Computed values

compound	case	method	remark	result
tellurium-doped P6₃mc AlN with 1.39% substitution on the nitrogen sublattice (6.7×10²⁰ dopant atoms/cm³)	neutral dopants repeated periodically, r2SCAN lattice constants of the undoped host, site symmetry m (C_s), SOC neglected	LAK on r2SCAN geometries	not checked against measurements	total spin moment per impurity 1 Bohr magnetons; on-site magnetic moment of tellurium 0.00 Bohr magnetons; contribution of Te's neighbours to the magnetic moment 0.15 Bohr magnetons
cubic BN (F-43m) with C at 3.12% of the B positions and a dopant density of 2.7 × 10²¹ /cm³	without spin-orbit coupling, r2SCAN cell size and shape kept as before doping, periodically spaced neutral dopants, local point group 3m	TASK on r2SCAN geometries	not checked against measurements	total spin moment per impurity 1 Bohr magnetons; on-site magnetic moment of carbon 0.48 Bohr magnetons; contribution of C's neighbours to the magnetic moment 0.09 Bohr magnetons
Zn2SnO4 (P4122) with W on 25% of the Sn sites (3.1×10²¹ cm⁻³)	periodic array of neutral dopants, at the undoped r2SCAN lattice, no spin-orbit coupling	HSE06 on r2SCAN geometries	not checked against measurements	total spin moment per impurity 2 Bohr magnetons; on-site magnetic moment of tungsten 1.57 Bohr magnetons; contribution of W's neighbours to the magnetic moment 0.06 Bohr magnetons
hexagonal 2H-MoSe2 (P63/mmc) with Se sites 1.56% occupied by P (5.0×10²⁰ dopants/cm³)	bulk layered compound, periodic impurities in the neutral charge state, lattice vectors from r2SCAN+rVV10 before doping, SOC off	TASK on r2SCAN+rVV10 geometries	not checked against measurements	total spin moment per impurity 0.11 Bohr magnetons; on-site magnetic moment of phosphorus 0.02 Bohr magnetons; contribution of P's neighbours to the magnetic moment 0.04 Bohr magnetons